DFT results

With r²SCAN+SOC, we obtain for tetragonal SrYGa₄ (100) (No. 119) (6.3 Å thick film) a DOS within ~0.2 eV of EF of 0.713 states/eV per atom.